Computed values

Q: What does vdW-DF-C09 give for CdIrNiGa in F-43m (remark: without LO-TO splitting)?
A: The top zone-centre optical mode is 209 1/cm.

Q: What does AM05 give for MgTaRh2 in Fm-3m (remark: doubtful: it includes the strain energy of another functional's geometry)?
A: The formation energy is -0.52 eV per atom.

Task: estimate the r²SCAN+D3(BJ) result for Pt3TeS3Se2 in P3m1.
Answer: lattice parameter a 3.699 Å, cell length c 15.23 Å, density ρ 8.900 g/cc and mean nearest-neighbour distance 2.472 Å

Q: What does GGA-PBEsol give for TiCoCu in I4mm (at 7.5 GPa)?
A: The magnetic moment per atom is 0.08 μB/atom.

Q: What does GGA-PBEsol give for K2BaTa2O7 in I4/mmm?
A: The static dielectric constant κ is 40.1.

Q: What does GGA-PBEsol give for NaCdCl3 in R-3?
A: The lowest zone-center optical phonon frequency (negative if imaginary) is 59.31 1/cm, the mean electronic dielectric constant ε_∞ is 3.109, the orientationally averaged refractive index in the long-wavelength limit is 1.763 and the n_e − n_o is -0.050.

Task: estimate the GGA-PBEsol result for ordered PbS0.5Te0.5 in R3m (+1% biaxial strain in the (0001) plane, other dimensions held).
Answer: strain energy E_s 1.999 meV/atom and average in-plane normal stress (+ tensile, − compressive) 1.111 GPa

Q: What does HSE06 give for PoSe2 in R-3m (+3% uniaxial strain along [1-100], other dimensions held)?
A: The calculated electronic band gap is 0.75 eV.

Task: estimate the HSE06 result for CsAuO in I4/mmm.
Answer: elastic stiffness constant C33 41.73 GPa, elastic stiffness constant C44 5.92 GPa, isotropic Poisson ratio (VRH) 0.329, polycrystalline longitudinal sound velocity 2.295 km/s, transverse acoustic velocity v_T in polycrystalline form 1.159 km/s and elastic-constant Debye temperature T_D 128.0 K

Q: What does GGA-PBEsol give for CrAu5 in Cmmm (-1.2% uniaxial strain along [010])?
A: The average volume per atom is 16.9 Å³ per atom.

Q: What does HSE06+D3 give for LaFCl2 in R3m?
A: The calculated electronic band gap is 5.97 eV.

Q: What does SOGGA give for ordered Hf0.5Zr0.5In3 in P4/mmm?
A: The near-Fermi-level density of states (DOS, window half-width ≈ 0.4 eV) is 0.327 states/eV per atom.

Task: estimate the HSE06 result for Cu3AsS4 in P-43m (+3% uniaxial strain along [001], other dimensions held).
Answer: calculated electronic band gap 0.00 eV
When unstrained Cu3AsS4 (enargite, Pmn21) is measured, the band gap is 1.28 eV.

Task: estimate the MACE-MPA-0 (machine-learned potential) result for CoNi5Si3 in Amm2.
Answer: formation energy -0.52 eV per atom

Q: What does HSE06 give for CaPdSb in P63/mmc?
A: The formation energy is -0.99 eV per atom.

Task: estimate the r²SCAN result for Ca2Y4Au4ZnAgIn6 in Imm2.
Answer: near-Fermi-level density of states (DOS, window half-width ≈ 0.4 eV) 0.348 states/eV per atom